DFT results

Ta2Ni5 (Ibam); DFT-r2SCAN; Ta 5d orbital occupancy per atom 4.1; mean energy of the filled tantalum 5d states measured from the Fermi level -3.06 eV; Ni 3d orbital occupancy per atom 8.8; mean energy of the filled nickel 3d states measured from the Fermi level -2.36 eV